MACE-MPA-0 (machine-learned potential) gives monoclinic CuGaSTe [Cc] a bulk modulus of 54 GPa.
SOGGA gives a Ga_Si center in tetragonal Ca2GeSiN4 [I-4] (1 in 4) (remark: doubtful: it includes the strain energy of another functional's geometry) a substitution energy of 3.88 eV.
HSE06 predicts that an Y_Ce center in tetragonal CeFe2P2 [I4/mmm] (1 in 5) (remark: doubtful: it includes the strain energy of another functional's geometry) has a substitution energy of -0.03 eV.
HISS predicts that the rhombohedral MnPdS2 (10-10) surface [R-3m] (5.4 Å film) has a magnetic moment of 0.78 μB/atom.
PBEsol predicts that rhombohedral magnesium hafnate (MgHfO3) [R-3] has a volume of 11.4 Å³/atom.
r2SCAN+rVV10 gives a Vac_Si^{0} center (site 4 of 7) in monoclinic Ge3Si13 [C2] (48-atom cell) a calculated gap between filled and empty levels of 0.000 eV.
sX-LDA gives the (110) surface of CdHg2Se2Te [Cmc21] (6.6 Å film) a calculated smallest direct gap of 1.793 eV.
r2SCAN predicts that the tetragonal TiHfCN (110) surface [P4/mmm] (4.4 Å film) has a calculated band gap of 0.00 eV.
rVV10 gives trigonal Ta3NbSe8 [P-3m1] a volume of 22.9 Å³/atom.
MS-PBEl predicts that hexagonal Mg3CuAl3Ge2 [P-62m] has a density of states within about 0.4 eV of the Fermi level of 0.276 states/eV per atom.
HSE06 predicts that Fe2Sb3 [R-3c] has a density of states within about 0.2 eV of the Fermi level of 0.279 states/eV per atom, a spin polarisation near the Fermi level of 22.86 % and a largest spin moment on one atom of 2.076 μB.
MACE-MPA-0 (machine-learned potential) predicts that GaAl4As2Sb3 [Cm] has an elastic Debye temperature of 281.2 K.
r2SCAN+SOC gives W substituting for Au in AuIn2 [Fm-3m] (1 in 8) a substitution energy of 3.40 eV.
r2SCAN predicts that a Vac_Ag^{0} center in trigonal BaSrAg2Zn2 [P-3m1] (24-atom cell, from the pure elements) has a formation energy of 0.80 eV.
r2SCAN predicts that trigonal In3AlGa2As3Sb3 [P31m] has a density of 5.298 g/cm³, a mean distance to the nearest neighbour of 2.559 Å, a lattice constant a of 7.483 Å, a lattice constant c of 7.116 Å, a mean distance from Ga to its 4 nearest neighbours of 2.605 Å and a mean distance from Al to its 4 nearest neighbours of 2.616 Å.
PBEsol predicts that the orthorhombic La2NiGaSi2 (010) surface [Imm2] (6.3 Å film) has a work function of 3.37 eV.
PBEsol gives an O_i^{0} center in tetragonal Ba2CaAu3Sn4 [P-4m2] (30-atom cell, from the pure elements) a formation energy of -3.14 eV.
PET-OMAD-S (machine-learned potential) gives a Sc_Sb^{0} center (site 2 of 2) in hexagonal scandium antimonide (ScSb) [P63/mmc] (32-atom cell, Sb-rich) a formation energy of 5.93 eV.
r2SCAN predicts that a Co_Mg center in cubic Mg6Si2N [Fm-3m] (1 in 48) has a lattice constant a of 8.453 Å, a mean distance from the doped site to its nearest neighbour of 2.107 Å and a change in volume per atom of -0.303 %.
r2SCAN gives the rhombohedral TaVMoC2 (11-20) surface [R3m] (7.6 Å film) a work function of 3.88 eV.
SCAN0 gives a W_V center in cubic zirconium vanadate [Pa-3] (1 in 8) a calculated widest gap near the Fermi level of 2.889 eV and a largest spin moment on one atom of 0.783 μB. Experiment gives undoped ZrV2O7 (Pa-3) an optical gap of 2.05 eV (ceramic, 298 K, UV-vis absorption).
PET-OMat-S (machine-learned potential) gives hexagonal Ca2Pd [P-62m] a shear modulus (Hill average) of 14.69 GPa, a Young's modulus (Hill average) of 38.87 GPa, an elastic constant C11 of 52.48 GPa, an elastic constant C12 of 28.06 GPa, an elastic constant C13 of 30.42 GPa and an elastic constant C33 of 46.34 GPa.
TM predicts that a Cu_Pt center (site 1 of 4) in tetragonal Pt9Zn2Sn [P4/mmm] (1 in 18) has a density of states within about 0.4 eV of the Fermi level of 0.645 states/eV per atom.
vdW-DF2 gives Cd substituting for Zn in BaLaZn2Si2 [P-3m1] (1 in 8) (remark: doubtful: it includes the strain energy of another functional's geometry) a substitution energy of 0.54 eV.
r2SCAN predicts that a Cu_Zn center (site 1 of 3) in rhombohedral Cd5Zn3Se6Te2 [R3m] (1 in 9) (remark: doubtful: the moment doesn't fit the electron count, so bands are partly filled on this k-mesh) has a net spin moment of the cell of 0.555 μB and a largest spin moment on one atom of 0.115 μB.
r2SCAN+SOC gives the monoclinic Sc2PtSn (010) surface [P21/m] (6.6 Å film) (remark: doubtful: it includes the strain energy of another functional's geometry) a surface energy of 1.40 J/m2.
HSE06 predicts that the orthorhombic Ta5NbW6 (001) surface [Immm] (20.4 Å film) has a density of states within about 0.2 eV of the Fermi level of 0.683 states/eV per atom.
r2SCAN gives a Pd_Al center (next to 5 Al and 6 Cu) in eta2-AlCu [C2/m] (1 in 15) a lattice constant a of 11.99 Å, a lattice constant b of 4.068 Å, a lattice constant c of 6.826 Å, a mean distance from the doped site to its 11 nearest neighbours of 2.696 Å and a change in volume per atom of -0.063 %.
r2SCAN+rVV10 predicts that Al substituting for Sn in Mo3SnS6Se2 [P3m1] (1 in 4) has a lattice constant a of 3.291 Å, a lattice constant c of 24.93 Å, a mean distance from the doped site to its 6 nearest neighbours of 2.416 Å and a change in volume per atom of -1.361 %.
rev-vdW-DF2 gives HfZrTiTeSe5 [Cm] a formation energy of -1.19 eV/atom.
PBEsol gives a Mg_i^{0} center in trigonal Mg3ZnAl3Ge2 [P31m] (27-atom cell, from the pure elements) a formation energy of 2.78 eV.
HISS predicts that tetragonal HfZr2Cu [P4/mmm] has a calculated band gap of 0.00 eV.